DFT results

compound	system	method	remark	average effective coordination number (ECN) of zirconium atoms	mean distance from Zr to its bonded neighbours [Å]	mean QTAIM charge of Zr [e]	bond-vector change averaged over bonds far from the dopants [Å]
substrate-free TiO<sub>2</sub> film (tetragonal rutile, P42/mnm) with (110) orientation and 6 layers of cations	2×1 cell, bare, 1 Zr_Ti per 38 Å² cell, dopants in the second cation layer	r²SCAN+rVV10	not checked against measurements	5.8	2.059	2.66	0.01